First-principles data

Experimentally, unstrained InGaP2 (phase not stated) has a band gap of 1.8 eV.
Q: What does DD-r2SCANH give for CuAu-ordered InGaP2 (+1% [001] uniaxial strain)?
A: The calculated band gap is 1.77 eV.

Task: estimate the PBEsol0 result for MgCdO2 (space group R3m) (at 4 GPa).
Answer: calculated band gap 2.82 eV